| formula | case | method | remark | result |
|---|---|---|---|---|
| an As dangling bond (backed by one As, one Ga and one In) near the interface of Al2O3 on As-terminated In0.5Ga0.5As(001) | 1.4 Å into the In0.5Ga0.5As from interface 2, the lower As-terminated (001) face of In0.5Ga0.5As against Al2O3, total charge -1, reaction: As-H + H in a bond of the channel → bare As + H2 | HISS | one path at one site in one model; the bonds that change differ from those named; not checked against measurements | Ea (forward) 1.59 eV; reverse reaction barrier 1.43 eV; energy change of the reaction (products minus reactants) 0.17 eV |
| Si DB backed by three C atoms near the 4H-SiC(11-20)/SiO2 interface | 0.8 Å into the 4H-SiC from interface 1, total charge 0, reaction: Si• + H2 → Si-H + H | HISS | one path at one site in one model; the same calculation in HSE06 missed its lab check | Ea (forward) 0.68 eV; reverse reaction barrier 0.13 eV; energy change of the reaction (products minus reactants) 0.55 eV |
| oxygen vacancy near the interface between a HfO2/SiO2 stack and Si0.75Ge0.25(001) strained to the silicon lattice | 0.3 Å into the Si0.75Ge0.25 from interface 1, the upper (001) face of Si0.75Ge0.25 against SiO2, total charge +1, reaction: Si-H-Si → Si-Si + H on a nearby anion | r2SCAN | one path at one site in one model; not checked against measurements | Ea (forward) 2.24 eV |
| regular Si-Ge bond near the interface of SiO2 on Ge(001) | 0.2 Å into the amorphous SiO2 from interface 2, total charge 0, reaction: Si-Ge + H2 → Si-H + H-Ge | r²SCAN+rVV10 | one path at one site in one model; the reactants have a lower arrangement; not checked against measurements | Ea (forward) 2.05 eV; energy change of the reaction (products minus reactants) 0.79 eV |
| V_O near the m-HfO2(001)/a-SiO2 interface | 2.2 Å into the amorphous SiO2 from interface 1, total charge 0, reaction: among the atoms of Si-Si + HF, a step that breaks Hf-F, O-Si, Si-F, Si-O and Si-H and forms Si-H and Si-F | r²SCAN+rVV10 | one path at one site in one model; a more direct path may be much lower; not checked against measurements | Ea (forward) 2.20 eV; reverse reaction barrier 0.37 eV |
| dangling bond on an N atom bonded to three Ga, near the Al2O3–GaN(0001) interface | 1.1 Å into the GaN from interface 2, the N face, (000-1), of GaN against Al2O3, total charge 0, reaction: N• + H2 → N-H + H | LC-ωPBE | one path at one site in one model; the start was held apart, and is no minimum; the released atom ends up bonded, not free; a doubtful saddle; no saddle lies above both ends; not checked against measurements | Ea (forward) 0.00 eV |
| V_O defect in the interface region of a-HfO2 on a-InGaZn4O7 | 5.4 Å into the amorphous HfO2 from interface 1, total charge +2, reaction: H in the O vacancy + H on a nearby anion → the vacancy + H2 | r2SCAN | one path at one site in one model; not checked against measurements | Ea (forward) 1.14 eV; reverse reaction barrier 0.31 eV; energy change of the reaction (products minus reactants) 0.83 eV |
| Si dangling bond (backed by two Si and one O) near the interface of SiO2 on Si(001) (model 3) | 0.7 Å into the Si from interface 2, total charge 0, reaction: Si• + H2O → Si-OH + H | HISS | one path at one site in one model; the released atom ends up bonded, not free; an end point may not be fully relaxed; more than one step, with one saddle converged; not checked against measurements | Ea (forward) 0.06 eV |
| 2Si+1Ga-backed N dangling-bond trap near Si3N4 on polar-face GaN | 1.4 Å into the amorphous Si3N4 from interface 1, the Ga face, (0001), of GaN against Si3N4, total charge 0, reaction: N• + H2 → N-H + H | r²SCAN+rVV10 | one path at one site in one model; not checked against measurements | Ea (forward) 0.56 eV; reverse reaction barrier 0.41 eV; energy change of the reaction (products minus reactants) 0.16 eV |
| V_N defect in the interface region of a-Al2O3 on a-Si3N4 | 0.3 Å into the amorphous Si3N4 from interface 1, total charge +2, reaction: H in the N vacancy → the vacancy + H on a nearby anion | HISS | one path at one site in one model; not checked against measurements | Ea (forward) 1.40 eV; reverse reaction barrier 3.04 eV; energy change of the reaction (products minus reactants) -1.64 eV |
| unsaturated bond on a Ge atom bonded to three other Ge atoms, close to the interface of Al2O3 on Ge(001) | 0.7 Å into the Ge from interface 1, the upper (001) face of Ge against Al2O3, total charge 0, reaction: Ge-H → bare Ge + H in a nearby bond | HISS | one path at one site in one model; the bonds that change differ from those named; may include a change elsewhere in the stack; more than one step, with one saddle converged; not checked against measurements | Ea (forward) 1.62 eV; reverse reaction barrier 0.52 eV |
| an O vacancy near the interface of amorphous HfO2 on amorphous In3GaZn2O8 | 2.9 Å into the amorphous In3GaZn2O8 from interface 1, total charge 0, reaction: the O vacancy + H2 → 2 H on its cations | HISS | one path at one site in one model; the reactants have a lower arrangement; not checked against measurements | Ea (forward) 1.17 eV; energy change of the reaction (products minus reactants) -0.26 eV |
| a Si dangling bond (backed by three C) near the interface of Al2O3 on 4H-SiC(0001) | 0.8 Å into the 4H-SiC from interface 1, the Si face, (0001), of 4H-SiC against Al2O3, total charge 0, reaction: Si• + H2 → Si-H + H | RPBE | one path at one site in one model; the same calculation in HSE06 missed its lab check | Ea (forward) 0.65 eV; reverse reaction barrier 0.10 eV; energy change of the reaction (products minus reactants) 0.55 eV |
| regular indium–oxygen bond near the interface of amorphous SiO2 deposited on amorphous InGaZnO4 (model 2) | 0.4 Å into the amorphous SiO2 from interface 1, total charge 0, reaction: among the atoms of In-O + H2, a step that breaks H-H and forms In-H and O-H | r2SCAN | one path at one site in one model; a more direct path may be much lower; not checked against measurements | Ea (forward) 1.58 eV; reverse reaction barrier 0.23 eV |
| intact Si–O bond near the amorphous La2O3/amorphous SiO2 interface | 2.7 Å into the amorphous SiO2 from interface 1, total charge 0, reaction: Si-O + H2O → Si-OH + H-O | HSE06 | one path at one site in one model; more than one step, with one saddle converged; not checked against measurements | Ea (forward) 0.06 eV; reverse reaction barrier 1.77 eV |
| 2Ga+1Al-backed N dangling-bond trap near Si3N4 on polar-face Al0.25Ga0.75N | 0.9 Å into the Al0.25Ga0.75N from interface 2, the N face, (000-1), of Al0.25Ga0.75N against Si3N4, total charge 0, reaction: N• + H2 → N-H + H | RPBE | one path at one site in one model; the released atom ends up bonded, not free; not checked against measurements | Ea (forward) 0.23 eV; reverse reaction barrier 0.84 eV; energy change of the reaction (products minus reactants) -0.61 eV |
| missing O atom near the interface of noncrystalline Al2O3 with the β-Ga2O3(-201) surface | 1.1 Å into the amorphous Al2O3 from interface 1, total charge +1, reaction: H in the O vacancy → the vacancy + H on a nearby anion | HSE06 | one path at one site in one model; not checked against measurements | Ea (forward) 2.11 eV |
| vacant oxygen site near the boundary between the Al2O3 overlayer and gallium-terminated GaAs(001) | 5.8 Å into the amorphous Al2O3 from interface 1, the upper cation-terminated (001) face of GaAs against Al2O3, total charge +1, reaction: H in the O vacancy → the vacancy + H on a nearby anion | r2SCAN | one path at one site in one model; an end point may not be fully relaxed; not checked against measurements | Ea (forward) 2.22 eV; reverse reaction barrier 0.28 eV; energy change of the reaction (products minus reactants) 1.94 eV |
| an In dangling bond (backed by two As and two O) near the interface of Al2O3 on In-terminated InAs(001) | 1.0 Å into the InAs from interface 1, the upper cation-terminated (001) face of InAs against Al2O3, total charge 0, reaction: In• + H2 → In-H + H | r²SCAN+rVV10 | one path at one site in one model; the released atom ends up bonded, not free; may include a change elsewhere in the stack; a carrier stays in the bands, so the reacting atoms have another charge; not checked against measurements | Ea (forward) 1.85 eV; reverse reaction barrier 0.73 eV; energy change of the reaction (products minus reactants) 1.12 eV |
| intact Zn–O bond near the amorphous Al2O3/amorphous InGaZn4O7 interface | 0.1 Å into the amorphous InGaZn4O7 from interface 2, total charge 0, reaction: Zn-O + H2 → Zn-H + H-O | RPBE | one path at one site in one model; not checked against measurements | Ea (forward) 0.92 eV; reverse reaction barrier 0.93 eV; energy change of the reaction (products minus reactants) -0.01 eV |
| a Ge dangling bond (backed by two Ge and one O) near the interface of GeO2 on Ge(001) | 0.9 Å into the Ge from interface 1, total charge 0, reaction: Ge-H + HF → Ge-F + H2 | r²SCAN+rVV10 | one path at one site in one model; not checked against measurements | Ea (forward) 1.55 eV; reverse reaction barrier 1.64 eV; energy change of the reaction (products minus reactants) -0.09 eV |
| intact In–O bond near the amorphous Al2O3/amorphous In3GaZn2O8 interface | 1.7 Å into the amorphous In3GaZn2O8 from interface 1, total charge 0, reaction: among the atoms of In-O + HF, a step that breaks In-O, Zn-O, O-Al and O-H and forms Ga-F, In-O, In-O and O-H | RPBE | one path at one site in one model; a more direct path may be much lower; not checked against measurements | Ea (forward) 1.00 eV; reverse reaction barrier 1.67 eV |
| regular Si-O bond near the interface of orthorhombic Hf0.5Zr0.5O2(100) on amorphous SiO2 | 0.6 Å into the amorphous SiO2 from interface 1, total charge 0, reaction: among the atoms of Si-O + H2O, a step that breaks Hf-O, Hf-O and O-H and forms Hf-O and O-H | r2SCAN | one path at one site in one model; a more direct path may be much lower; not checked against measurements | Ea (forward) 1.84 eV; reverse reaction barrier 0.35 eV |
| V_O defect in the interface region of a-HfO2 on a-In2O3 | 0.7 Å into the amorphous HfO2 from interface 2, total charge +1, reaction: H in the O vacancy → the vacancy + H on a nearby anion | HSE06 | one path at one site in one model; may include a change elsewhere in the stack; not checked against measurements | Ea (forward) 1.91 eV |
| a regular Si-N bond near the interface of Si2N2O on Si(001) | 2.2 Å into the amorphous Si2N2O from interface 1, total charge 0, reaction: Si-N + HF → Si-F + H-N | HISS | one path at one site in one model; the bonds that change differ from those named; may include a change elsewhere in the stack; more than one step, with one saddle converged; not checked against measurements | Ea (forward) 0.57 eV; reverse reaction barrier 2.59 eV |
| SiO2/Si0.5Ge0.5(001) strained to Si | Si dangling bond (backed by two Si and one Ge, a model of the Pb1 centre) near the interface, 1.0 Å into the Si0.5Ge0.5 from interface 1, total charge +1, reaction: Si-H + H in a bond of the channel → bare Si + H2 | HISS | one path at one site in one model; the reactants have a lower arrangement; the same calculation in HSE06 missed its lab check | Ea (forward) 0.79 eV; energy change of the reaction (products minus reactants) 0.09 eV |
| threefold-coordinated Si atom bonded to two Si and one O, close to the interface of HfO2/SiO2 on Si(001) | 0.6 Å into the Si from interface 1, the upper (001) face of Si against SiO2, total charge 0, reaction: Si-Cl + H2O → Si-OH + HCl | r2SCAN | one path at one site in one model; the bonds that change differ from those named; not checked against measurements | Ea (forward) 0.48 eV; reverse reaction barrier 3.18 eV; energy change of the reaction (products minus reactants) -2.70 eV |
| Si DB with Si_2O backbonding near the Al2O3/Si(001) interface | 0.6 Å into the Si from interface 2, the lower (001) face of Si against Al2O3, total charge 0, reaction: Si• + H2O → Si-OH + H | HISS | one path at one site in one model; the molecule starts bonded to another atom; a route with other bond changes is lower; the released atom ends up bonded, not free; an end point may not be fully relaxed; not checked against measurements | Ea (forward) 1.82 eV |
| normal O site near the interface of an amorphous HfO2 film on amorphous InGaZnO4 | 3.1 Å into the amorphous HfO2 from interface 1, total charge +1, reaction: O-H → H on another O, sought towards the channel's middle | r2SCAN | one path at one site in one model; not checked against measurements | Ea (forward) 0.17 eV; reverse reaction barrier 0.60 eV; energy change of the reaction (products minus reactants) -0.43 eV |
| SiO2/Si0.75Ge0.25(001) strained to Si | Si dangling bond (backed by two Si and one Ge, a model of the Pb1 centre) near the interface, 1.0 Å into the Si0.75Ge0.25 from interface 1, total charge 0, reaction: Si-H + H′2 → Si-H′ + HH′ | HISS | one path at one site in one model; the same calculation in HSE06 missed its lab check | Ea (forward) 2.81 eV; reverse reaction barrier 2.93 eV; energy change of the reaction (products minus reactants) -0.11 eV |
| Si dangling bond (backed by three N) near the interface of SiO2 on Si3N4 | 2.0 Å into the amorphous Si3N4 from interface 1, total charge 0, reaction: Si-H → bare Si + H on a nearby anion | HISS | one path at one site in one model; not checked against measurements | Ea (forward) 3.64 eV |
| a Ga dangling bond (backed by three N) near the interface of SiO2 on GaN(1-100) | 0.7 Å into the GaN from interface 2, total charge 0, reaction: Ga• + H2 → Ga-H + H | HSE06 | one path at one site in one model; a doubtful saddle; no saddle lies above both ends; not checked against measurements | Ea (forward) 1.20 eV; reverse reaction barrier 0.00 eV |